[PBEsol ΔSCF on r2SCAN geometries] cadmium telluride, cadmium–tellurium divacancy (v_{Cd}–v_{Te}), charge +2, atom: Te with 1 Te at 2.81 Å and 2 Cd at 2.86 to 2.91 Å, 2.2 Å from the defect (remark: such values missed their lab check, which had only other elements; less sure, as charge may have moved towards the hole): EB(Te 3d) − EB(Te 3d, perfect crystal) = 0.76 eV